Compound & System & Functional & Remark & -2/-3 trap level above the germanium valence band edge [eV] & Distance of the (-2/-3) trap level below E$_{C}$ of Ge [eV] & Defect level (-2/-3) above E$_{V}$ of a-GeO$_{2}$ [eV] & E$_{C}$ − E$_{t}$ (-2/-3, a-GeO$_{2}$) [eV] \\
\hline
vacant Ge site near the boundary between GeO$_{2}$ and a Ge(001) substrate & d = 2.1 Å into Ge from interface 1, 4 bonded Ge neighbours & HSE06 & one site in one model; one charge is only metastable; the defect moves or rebonds away from this site; includes a wider rearrangement of the stack; not converged with the cell's size; this method missed its lab check & 1.60 & -0.94 & 5.15 & 0.04 \\